Calculated properties

- C2H4N2S2 in P21/c: vdW-DF-cx cell volume per atom 11.5 Å3/atom
- HfZrPdS6 in P1: HSE06+D3 cell volume per atom 21.0 Å3/atom
- Rb2K2ZnBi2 in R-3m: N12 cell volume per atom 47.9 Å3/atom
- ordered Ga0.2Al0.8P0.4Sb0.5As0.1 in C2, +2% biaxial strain in the (001) plane: DFT-r2SCAN cell volume per atom 25.4 Å3/atom